First-principles data

crystal & space group & system & theory & volume [Å³ per atom] \\
\hline
CdZn3SeTe3 & R3m & at 4 GPa & Stillinger-Weber (force field) & 26.5 \\
cristobalite-like GeSe$_2$ & I$\bar{4}$2d & - & GAM & 30.6 \\
Ge$_4$Si$_3$C & Pm & -1.2% equibiaxial strain in (100) & PET-OMat-S (machine-learned potential) & 18.7 \\
Si$_2$CGe & P3m1 & +0.8% equibiaxial strain in (0001) & PET-OMat-S (machine-learned potential) & 15.5 \\